According to r²SCAN, CsScV₂O₇ [R3m, No. 160] has a shear modulus G of 32 GPa and a Young's modulus E of 85.6 GPa.